Gd2Pd6In (P-3m1), +1.5% uniaxial strain along [0001], other dimensions held / HSE06 (remark: doubtful) / density of states within about 0.2 eV of the Fermi level 0.276 states/eV per atom
BAl2N2As (P3m1) / PBEsol / onset of strong absorption (10 per μm) 3.241 eV / reflectance at 589 nm 23.31 % / refractive index at 589 nm 2.867 / extinction coefficient at 589 nm 0.031 / refractive index at 193 nm 2.729 / extinction coefficient at 193 nm 1.622